First-principles data

monoclinic C₁₅H₁₉NO₃ [#4]
functional: r2SCAN+rVV10
C 2p orbital occupancy per atom: 2.8
centroid of the occupied C 2p PDOS (E_VBM = 0): -4.88 eV
H 1s orbital occupancy per atom: 0.7
centroid of the occupied H 1s PDOS (E_VBM = 0): -5.27 eV
O 2p orbital occupancy per atom: 4.6
centroid of the occupied O 2p PDOS (E_VBM = 0): -3.93 eV

trigonal MoTa₂Ba₃O₉ [#164]
functional: r2SCAN+U
Ba 5p orbital occupancy per atom: 5.9
barycentre of the filled part of the Ba 5p band referenced to the Fermi energy: -14.36 eV
Ta 5d orbital occupancy per atom: 2.5
barycentre of the filled part of the Ta 5d band referenced to the Fermi energy: -6.70 eV
Mo 4d orbital occupancy per atom: 4.2
barycentre of the filled part of the Mo 4d band referenced to the Fermi energy: -4.89 eV

rhombohedral Cu₂Mg₂CaSi₂ [#166]
functional: DFT-r2SCAN
Cu 3d orbital occupancy per atom: 9.8
barycentre of the filled part of the Cu 3d band referenced to the Fermi energy: -3.59 eV
Si 3p orbital occupancy per atom: 4.2
barycentre of the filled part of the Si 3p band referenced to the Fermi energy: -2.96 eV

tetragonal Cu₄Ni₁₅V [#123]
functional: DFT-r2SCAN
V 3d orbital occupancy per atom: 3.9
barycentre of the filled part of the V 3d band referenced to the Fermi energy: -2.81 eV
Ni 3d orbital occupancy per atom: 8.8
barycentre of the filled part of the Ni 3d band referenced to the Fermi energy: -2.04 eV
Cu 3d orbital occupancy per atom: 9.7
barycentre of the filled part of the Cu 3d band referenced to the Fermi energy: -3.05 eV

tetragonal IrCs₃F₇ [#127]
functional: DFT-r2SCAN
Cs 5p orbital occupancy per atom: 5.9
centroid of the occupied Cs 5p PDOS (E_VBM = 0): -6.74 eV
Ir 5d orbital occupancy per atom: 6.4
centroid of the occupied Ir 5d PDOS (E_VBM = 0): -3.28 eV
F 2p orbital occupancy per atom: 5.6
centroid of the occupied F 2p PDOS (E_VBM = 0): -4.01 eV

RuC4O4F6 [P-1]
functional: r2SCAN+rVV10
Ru 4d orbital occupancy per atom: 6.5
centroid of the occupied Ru 4d PDOS (E_VBM = 0): -2.59 eV
C 2p orbital occupancy per atom: 1.3
centroid of the occupied C 2p PDOS (E_VBM = 0): -8.86 eV
O 2p orbital occupancy per atom: 4.5
centroid of the occupied O 2p PDOS (E_VBM = 0): -6.17 eV

Ti12In3Sn [Pmmm]
functional: DFT-r2SCAN
Sn 5s orbital occupancy per atom: 1.4
barycentre of the filled part of the Sn 5s band referenced to the Fermi energy: -8.25 eV
Sn 5p orbital occupancy per atom: 3.4
barycentre of the filled part of the Sn 5p band referenced to the Fermi energy: -3.00 eV

C12H12N2O4 [Cc]
functional: r2SCAN+rVV10
N 2p orbital occupancy per atom: 3.4
centroid of the occupied N 2p PDOS (E_VBM = 0): -5.84 eV

orthorhombic SnPtGd [#62]
functional: DFT-r2SCAN
Sn 5s orbital occupancy per atom: 1.3
barycentre of the filled part of the Sn 5s band referenced to the Fermi energy: -7.95 eV
Sn 5p orbital occupancy per atom: 2.9
barycentre of the filled part of the Sn 5p band referenced to the Fermi energy: -3.04 eV

monoclinic Sn₂RuLa₈ [#12]
functional: DFT-r2SCAN
Sn 5s orbital occupancy per atom: 1.3
barycentre of the filled part of the Sn 5s band referenced to the Fermi energy: -7.25 eV
Sn 5p orbital occupancy per atom: 2.8
barycentre of the filled part of the Sn 5p band referenced to the Fermi energy: -2.03 eV

cubic VNa₆I₈ [#225]
functional: r2SCAN+U+rVV10
V 3d orbital occupancy per atom: 3.7
centroid of the occupied V 3d PDOS (E_VBM = 0): -0.50 eV
I 5p orbital occupancy per atom: 5.6
centroid of the occupied I 5p PDOS (E_VBM = 0): -1.78 eV

monoclinic Pt₃PdSb₂ [#12]
functional: DFT-r2SCAN
Pd 4d orbital occupancy per atom: 9.4
barycentre of the filled part of the Pd 4d band referenced to the Fermi energy: -3.06 eV
Pt 5d orbital occupancy per atom: 9.1
barycentre of the filled part of the Pt 5d band referenced to the Fermi energy: -3.58 eV
Sb 5s orbital occupancy per atom: 1.6
barycentre of the filled part of the Sb 5s band referenced to the Fermi energy: -10.39 eV

monoclinic C₁₆H₁₄N₄O [#4]
functional: r2SCAN+rVV10
N 2p orbital occupancy per atom: 3.2
centroid of the occupied N 2p PDOS (E_VBM = 0): -4.28 eV

monoclinic IrAgBr₄ [#12]
functional: r2SCAN+rVV10
Ag 4d orbital occupancy per atom: 9.9
centroid of the occupied Ag 4d PDOS (E_VBM = 0): -2.76 eV
Ir 5d orbital occupancy per atom: 7.6
centroid of the occupied Ir 5d PDOS (E_VBM = 0): -3.04 eV
Br 4p orbital occupancy per atom: 5.3
centroid of the occupied Br 4p PDOS (E_VBM = 0): -3.78 eV

tetragonal PuLaO₂Br₂ [#99]
functional: r2SCAN+rVV10
La 5d orbital occupancy per atom: 1.2
centroid of the occupied La 5d PDOS (E_VBM = 0): -4.97 eV
La 4f orbital occupancy per atom: 0.2
centroid of the occupied La 4f PDOS (E_VBM = 0): -4.04 eV
Pu 6d orbital occupancy per atom: 1.2
centroid of the occupied Pu 6d PDOS (E_VBM = 0): -5.00 eV

monoclinic SrSbO₂F [#11]
functional: DFT-r2SCAN
F 2p orbital occupancy per atom: 5.8
centroid of the occupied F 2p PDOS (E_VBM = 0): -3.50 eV

LiHoP4O12 [C2/c]
functional: DFT-r2SCAN
Ho 5d orbital occupancy per atom: 1.1
centroid of the occupied Ho 5d PDOS (E_VBM = 0): -3.29 eV
P 3p orbital occupancy per atom: 1.1
centroid of the occupied P 3p PDOS (E_VBM = 0): -5.45 eV
O 2p orbital occupancy per atom: 5.0
centroid of the occupied O 2p PDOS (E_VBM = 0): -2.59 eV

triclinic V₂Mg₂O₇
functional: DFT-r2SCAN
V 3d orbital occupancy per atom: 2.9
centroid of the occupied V 3d PDOS (E_VBM = 0): -3.14 eV
O 2p orbital occupancy per atom: 5.0
centroid of the occupied O 2p PDOS (E_VBM = 0): -2.06 eV

rhombohedral PdZnF₆ [#148]
functional: DFT-r2SCAN
Zn 3d orbital occupancy per atom: 9.9
centroid of the occupied Zn 3d PDOS (E_VBM = 0): -3.31 eV
Pd 4d orbital occupancy per atom: 7.5
centroid of the occupied Pd 4d PDOS (E_VBM = 0): -3.31 eV
F 2p orbital occupancy per atom: 5.6
centroid of the occupied F 2p PDOS (E_VBM = 0): -2.86 eV

Rb8Sb2S [Immm]
functional: r2SCAN+rVV10
Rb 4p orbital occupancy per atom: 6.0
centroid of the occupied Rb 4p PDOS (E_VBM = 0): -12.37 eV
Sb 5s orbital occupancy per atom: 1.8
centroid of the occupied Sb 5s PDOS (E_VBM = 0): -7.23 eV
Sb 5p orbital occupancy per atom: 4.8
centroid of the occupied Sb 5p PDOS (E_VBM = 0): -0.37 eV

tetragonal Sn₂AuNiLa [#129]
functional: DFT-r2SCAN
Au 5d orbital occupancy per atom: 9.6
barycentre of the filled part of the Au 5d band referenced to the Fermi energy: -4.89 eV
Sn 5s orbital occupancy per atom: 1.4
barycentre of the filled part of the Sn 5s band referenced to the Fermi energy: -7.75 eV
Sn 5p orbital occupancy per atom: 2.9
barycentre of the filled part of the Sn 5p band referenced to the Fermi energy: -3.01 eV

hexagonal Ga₃CoY₈ [#186]
functional: DFT-r2SCAN
Y 4d orbital occupancy per atom: 2.0
barycentre of the filled part of the Y 4d band referenced to the Fermi energy: -1.55 eV
Co 3d orbital occupancy per atom: 7.8
barycentre of the filled part of the Co 3d band referenced to the Fermi energy: -1.78 eV
Ga 4s orbital occupancy per atom: 1.2
barycentre of the filled part of the Ga 4s band referenced to the Fermi energy: -6.34 eV

monoclinic HgBiYO₄ [#12]
functional: DFT-r2SCAN
Y 4d orbital occupancy per atom: 1.2
centroid of the occupied Y 4d PDOS (E_VBM = 0): -2.93 eV
Bi 6s orbital occupancy per atom: 1.8
centroid of the occupied Bi 6s PDOS (E_VBM = 0): -8.33 eV
Bi 6p orbital occupancy per atom: 1.3
centroid of the occupied Bi 6p PDOS (E_VBM = 0): -3.93 eV

trigonal TlNa₃Cl₆ [#163]
functional: r2SCAN+rVV10
Tl 6s orbital occupancy per atom: 1.0
centroid of the occupied Tl 6s PDOS (E_VBM = 0): -5.26 eV
Tl 6p orbital occupancy per atom: 1.3
Cl 3p orbital occupancy per atom: 5.6
centroid of the occupied Cl 3p PDOS (E_VBM = 0): -0.87 eV